DFT results

r²SCAN on r²SCAN+rVV10 geometries gives a surface Ru atom (bonded to 3 H and 9 Ru, and to N of the adsorbate; 0.2 Å above the adsorbate-free surface's top heavy atom) beside intact adsorbed (3-aminopropyl)triethoxysilane on Ru(0001), with a full layer of H in fcc hollows (coverage 0.63 per nm²) (remark: at best metastable, as a reacted form is lower) a Ru Bader charge (ground state) of 0.31 e and a Q_Bader of Ru (final state, incl. core-hole charge) of -0.01 e.